crystal, space group, case, theory, remark, result
BaMn2Sn2, I4/mmm, +1.5% shear strain between [100] and [001], HISS, -, electronic density of states near the Fermi level (within about 0.2 eV) 0.109 states/eV per atom; largest single-site spin moment (m_max) 4.647 μ_B; strain energy Es 0.752 meV per atom; τ 0.576 GPa
Ni3 Si1, Pm-3m, +2% uniaxial strain along [110], GFN1-xTB (tight binding), -, softest optical mode frequency at q = 0 (negative if unstable) -73.62 cm⁻¹
LaCuZn2, R3m, -, WC, doubtful: it includes the strain energy of another functional's geometry, E_form -0.23 eV/atom
Al1 B2 N3, Imm2, -, HSE06+BSE, -, BSE refractive index at 589 nm 2.224